Calculated properties

[r2SCAN] epsilon-NbN (P6_3/mmc): shortest Nb–N distance = 2.19 Å
[r2SCAN] LuGaO3 (P63/mmc): shortest Ga–O distance = 1.90 Å, shortest Lu–O distance = 2.23 Å
[r2SCAN] cubic BaOsO3: shortest Os–O distance = 2.01 Å, shortest Ba–O distance = 2.85 Å
[r2SCAN] LiAlSi4O10 petalite: shortest Si–O distance = 1.61 Å, shortest Al–O distance = 1.74 Å, shortest Li–O distance = 1.94 Å
[r2SCAN] Zr2ZnN (Cmcm): shortest Zr–N distance = 2.23 Å, first-neighbor distance r(Zn–Zn) = 2.59 Å
[r2SCAN] Ca4MgSi2N6 (Fddd): shortest Si–N distance = 1.72 Å, shortest Mg–N distance = 2.14 Å, shortest Ca–N distance = 2.36 Å
[r2SCAN+U] Ca2MgFeSi4O12 (C2): shortest Si–O distance = 1.59 Å, shortest Mg–O distance = 2.06 Å, shortest Fe–O distance = 2.08 Å, shortest Ca–O distance = 2.33 Å
[r2SCAN] Ba3AlO5 (I4/mcm): shortest Al–O distance = 1.77 Å, shortest Ba–O distance = 2.64 Å
[r2SCAN] Sc2InS4 (Fd-3m): shortest In–S distance = 2.54 Å, shortest Sc–S distance = 2.60 Å
[r2SCAN] EuB4O7 (Pmn2_1): shortest B–O distance = 1.42 Å, shortest Eu–O distance = 2.54 Å
[r2SCAN+U] K2CoV2O7 (P-42_1m): shortest V–O distance = 1.65 Å, shortest Co–O distance = 1.95 Å, shortest K–O distance = 2.75 Å
[r2SCAN] Sr3Lu4O9 (R32): shortest Lu–O distance = 2.15 Å, shortest Sr–O distance = 2.44 Å